{"formula": "yttrium aluminum selenide YAlSe₃", "sg": "Pm", "xc": "r2SCAN+rVV10 and r2SCAN", "single-crystal elastic constant C11 [GPa]": 46.7, "single-crystal elastic constant C12 [GPa]": 11.9, "single-crystal elastic constant C13 [GPa]": 19.5, "single-crystal elastic constant C22 [GPa]": 102, "single-crystal elastic constant C23 [GPa]": 13.5, "single-crystal elastic constant C33 [GPa]": 69.5}
{"formula": "orthorhombic MgN₂Si", "xc": "r2SCAN", "single-crystal elastic constant C11 [GPa]": 332, "single-crystal elastic constant C12 [GPa]": 151, "single-crystal elastic constant C13 [GPa]": 76.4, "single-crystal elastic constant C22 [GPa]": 322, "single-crystal elastic constant C23 [GPa]": 118, "single-crystal elastic constant C33 [GPa]": 341}
{"formula": "CaCrLaMoO₆", "sg": "Pc", "xc": "r2SCAN+U and HSE06", "single-crystal elastic constant C44 [GPa]": 89.4, "single-crystal elastic constant C55 [GPa]": 72.3, "single-crystal elastic constant C66 [GPa]": 104, "single-crystal elastic constant C15 [GPa]": -1.1, "single-crystal elastic constant C25 [GPa]": -0.6, "single-crystal elastic constant C35 [GPa]": 5.6}
{"formula": "GaAl2P3", "sg": "Cc", "xc": "r2SCAN", "single-crystal elastic constant C11 [GPa]": 170, "single-crystal elastic constant C12 [GPa]": 54.6, "single-crystal elastic constant C13 [GPa]": 44.0, "single-crystal elastic constant C22 [GPa]": 170, "single-crystal elastic constant C23 [GPa]": 44.1, "single-crystal elastic constant C33 [GPa]": 181}
{"formula": "MgZnSnF6", "sg": "P312", "xc": "r2SCAN", "single-crystal elastic constant C11 [GPa]": 123, "single-crystal elastic constant C12 [GPa]": 69.6, "single-crystal elastic constant C13 [GPa]": 60.7, "single-crystal elastic constant C33 [GPa]": 81.5, "single-crystal elastic constant C44 [GPa]": 32.6, "single-crystal elastic constant C15 [GPa]": -11.9}
{"formula": "S₁₄Si₂Y₆Zn", "sg": "P3", "xc": "r2SCAN", "single-crystal elastic constant C11 [GPa]": 123, "single-crystal elastic constant C12 [GPa]": 45.3, "single-crystal elastic constant C13 [GPa]": 58.5, "single-crystal elastic constant C33 [GPa]": 78.6, "single-crystal elastic constant C44 [GPa]": 44.1, "single-crystal elastic constant C14 [GPa]": 2.9}
{"formula": "NaO₇P₂Y", "sg": "P2₁", "xc": "r2SCAN", "single-crystal elastic constant C46 [GPa]": -1.3}
{"formula": "MgH₄C₄O₆", "sg": "I222", "xc": "r2SCAN", "single-crystal elastic constant C11 [GPa]": 56.7, "single-crystal elastic constant C12 [GPa]": 33.0, "single-crystal elastic constant C13 [GPa]": 28.7, "single-crystal elastic constant C22 [GPa]": 115, "single-crystal elastic constant C23 [GPa]": 34.3, "single-crystal elastic constant C33 [GPa]": 103}
{"formula": "CaLa3Co2O8", "sg": "Cm", "xc": "r2SCAN+U and HSE06", "single-crystal elastic constant C11 [GPa]": 240, "single-crystal elastic constant C12 [GPa]": 107, "single-crystal elastic constant C13 [GPa]": 112, "single-crystal elastic constant C22 [GPa]": 234, "single-crystal elastic constant C23 [GPa]": 91.3, "single-crystal elastic constant C33 [GPa]": 182}
{"formula": "Cu2Al2Te3S", "sg": "C2", "xc": "r2SCAN+rVV10 and r2SCAN", "single-crystal elastic constant C44 [GPa]": 38.3, "single-crystal elastic constant C55 [GPa]": 26.6, "single-crystal elastic constant C66 [GPa]": 41.2, "single-crystal elastic constant C15 [GPa]": -11.1, "single-crystal elastic constant C25 [GPa]": 1.4, "single-crystal elastic constant C35 [GPa]": 9.6}
{"formula": "ordered AgAlTe₀.₅Se₁.₅", "sg": "C2", "xc": "r2SCAN+rVV10 and r2SCAN", "single-crystal elastic constant C46 [GPa]": -2.6}
{"formula": "AsGeInS", "sg": "P3m1", "xc": "r2SCAN+rVV10 and r2SCAN", "single-crystal elastic constant C11 [GPa]": 106, "single-crystal elastic constant C12 [GPa]": 26.3, "single-crystal elastic constant C13 [GPa]": 15.4, "single-crystal elastic constant C33 [GPa]": 27.4, "single-crystal elastic constant C44 [GPa]": 12.4, "single-crystal elastic constant C14 [GPa]": -7.4}
{"formula": "KNdGeS4", "sg": "P21", "xc": "r2SCAN+rVV10 and r2SCAN", "single-crystal elastic constant C44 [GPa]": 9.8, "single-crystal elastic constant C55 [GPa]": 15.6, "single-crystal elastic constant C66 [GPa]": 16.0, "single-crystal elastic constant C15 [GPa]": -9.9, "single-crystal elastic constant C25 [GPa]": 0.5, "single-crystal elastic constant C35 [GPa]": 0.4}
{"formula": "beta-O₂Se", "sg": "Pmc2₁", "xc": "r2SCAN+rVV10 and r2SCAN", "single-crystal elastic constant C44 [GPa]": 11.6, "single-crystal elastic constant C55 [GPa]": 15.3, "single-crystal elastic constant C66 [GPa]": 16.2}
{"formula": "B₃Ca₄O₁₀Tb", "sg": "Cm", "xc": "r2SCAN", "single-crystal elastic constant C46 [GPa]": 4.6}
{"formula": "calcium silver tin selenide CaAg₂SnSe₄", "sg": "I222", "xc": "r2SCAN+rVV10 and r2SCAN", "single-crystal elastic constant C11 [GPa]": 86.5, "single-crystal elastic constant C12 [GPa]": 22.7, "single-crystal elastic constant C13 [GPa]": 33.1, "single-crystal elastic constant C22 [GPa]": 58.7, "single-crystal elastic constant C23 [GPa]": 23.4, "single-crystal elastic constant C33 [GPa]": 32.1}
{"formula": "indium sulfide In₂S₅", "sg": "Cc", "xc": "r2SCAN+rVV10 and r2SCAN", "single-crystal elastic constant C44 [GPa]": 16.0, "single-crystal elastic constant C55 [GPa]": 20.8, "single-crystal elastic constant C66 [GPa]": 9.6, "single-crystal elastic constant C15 [GPa]": -0.2, "single-crystal elastic constant C25 [GPa]": -0.2, "single-crystal elastic constant C35 [GPa]": -5.9}
{"formula": "LaMgNO", "sg": "Pca2₁", "xc": "r2SCAN", "single-crystal elastic constant C11 [GPa]": 105, "single-crystal elastic constant C12 [GPa]": 86.2, "single-crystal elastic constant C13 [GPa]": 67.0, "single-crystal elastic constant C22 [GPa]": 160, "single-crystal elastic constant C23 [GPa]": 97.4, "single-crystal elastic constant C33 [GPa]": 174}
{"formula": "Hf2Ni2InSb", "sg": "I-42d", "xc": "r2SCAN", "single-crystal elastic constant C11 [GPa]": 259, "single-crystal elastic constant C12 [GPa]": 74.6, "single-crystal elastic constant C13 [GPa]": 75.4, "single-crystal elastic constant C33 [GPa]": 255, "single-crystal elastic constant C44 [GPa]": 77.3, "single-crystal elastic constant C66 [GPa]": 77.5}
{"formula": "As₃In₅Se₃", "sg": "Pmm2", "xc": "r2SCAN+rVV10 and r2SCAN", "single-crystal elastic constant C11 [GPa]": 81.7, "single-crystal elastic constant C12 [GPa]": 14.0, "single-crystal elastic constant C13 [GPa]": 28.3, "single-crystal elastic constant C22 [GPa]": 78.7, "single-crystal elastic constant C23 [GPa]": 28.7, "single-crystal elastic constant C33 [GPa]": 51.5}
{"formula": "IrPSe", "sg": "Pca21", "xc": "r2SCAN", "single-crystal elastic constant C44 [GPa]": 98.7, "single-crystal elastic constant C55 [GPa]": 103, "single-crystal elastic constant C66 [GPa]": 101}
{"formula": "nickel scandium tin oxide NiSc₂SnO₆", "sg": "R3", "xc": "r2SCAN+U and HSE06", "single-crystal elastic constant C15 [GPa]": -2.0}
{"formula": "ordered Hg₀.₅Cd₀.₅S", "sg": "P3m1", "xc": "r2SCAN+rVV10 and r2SCAN", "single-crystal elastic constant C11 [GPa]": 82.9, "single-crystal elastic constant C12 [GPa]": 55.8, "single-crystal elastic constant C13 [GPa]": 47.8, "single-crystal elastic constant C33 [GPa]": 93.1, "single-crystal elastic constant C44 [GPa]": 12.0, "single-crystal elastic constant C14 [GPa]": 0.1}
{"formula": "copper chromium selenide Cu₂CrSe₄", "sg": "I4̄2m", "xc": "r2SCAN+rVV10 and r2SCAN", "single-crystal elastic constant C11 [GPa]": 93.8, "single-crystal elastic constant C12 [GPa]": 19.2, "single-crystal elastic constant C13 [GPa]": 14.7, "single-crystal elastic constant C33 [GPa]": 34.0, "single-crystal elastic constant C44 [GPa]": 12.7, "single-crystal elastic constant C66 [GPa]": 21.8}
{"formula": "ordered Ga₀.₂₅Al₀.₇₅P", "sg": "P4̄3m", "xc": "r2SCAN", "single-crystal elastic constant C11 [GPa]": 138, "single-crystal elastic constant C12 [GPa]": 65.7, "single-crystal elastic constant C44 [GPa]": 68.0}
{"formula": "Cu2BeSnS4", "sg": "I-42m", "xc": "r2SCAN", "single-crystal elastic constant C11 [GPa]": 114, "single-crystal elastic constant C12 [GPa]": 70.2, "single-crystal elastic constant C13 [GPa]": 65.5, "single-crystal elastic constant C33 [GPa]": 114, "single-crystal elastic constant C44 [GPa]": 49.4, "single-crystal elastic constant C66 [GPa]": 53.1}
{"formula": "Y3ReO7", "sg": "C2221", "xc": "r2SCAN and HSE06", "single-crystal elastic constant C44 [GPa]": 94.7, "single-crystal elastic constant C55 [GPa]": 82.4, "single-crystal elastic constant C66 [GPa]": 68.7}
{"formula": "C₃H₄KN₇O", "sg": "P2₁", "xc": "r2SCAN+rVV10 and r2SCAN", "single-crystal elastic constant C44 [GPa]": 16.2, "single-crystal elastic constant C55 [GPa]": 17.1, "single-crystal elastic constant C66 [GPa]": 8.1, "single-crystal elastic constant C15 [GPa]": 2.3, "single-crystal elastic constant C25 [GPa]": 3.3, "single-crystal elastic constant C35 [GPa]": 28.1}
{"formula": "half-Heusler AuScSn", "sg": "F4̄3m", "xc": "r2SCAN", "single-crystal elastic constant C11 [GPa]": 152, "single-crystal elastic constant C12 [GPa]": 75.8, "single-crystal elastic constant C44 [GPa]": 62.5}
{"formula": "ordered In₀.₇₅Al₀.₂₅N", "sg": "Cm", "xc": "r2SCAN", "single-crystal elastic constant C44 [GPa]": 65.1, "single-crystal elastic constant C55 [GPa]": 74.9, "single-crystal elastic constant C66 [GPa]": 60.6, "single-crystal elastic constant C15 [GPa]": 16.0, "single-crystal elastic constant C25 [GPa]": -6.8, "single-crystal elastic constant C35 [GPa]": -4.2}
{"formula": "AsFNi", "sg": "P2₁", "xc": "r2SCAN and PBEsol+U", "single-crystal elastic constant C11 [GPa]": 152, "single-crystal elastic constant C12 [GPa]": 80.6, "single-crystal elastic constant C13 [GPa]": 64.4, "single-crystal elastic constant C22 [GPa]": 122, "single-crystal elastic constant C23 [GPa]": 79.1, "single-crystal elastic constant C33 [GPa]": 150}
{"formula": "ordered Bi₂Te₂.₅S₀.₅", "sg": "Cm", "xc": "r2SCAN+rVV10 and r2SCAN", "single-crystal elastic constant C11 [GPa]": 31.5, "single-crystal elastic constant C12 [GPa]": 15.5, "single-crystal elastic constant C13 [GPa]": 19.6, "single-crystal elastic constant C22 [GPa]": 72.3, "single-crystal elastic constant C23 [GPa]": 22.3, "single-crystal elastic constant C33 [GPa]": 65.0}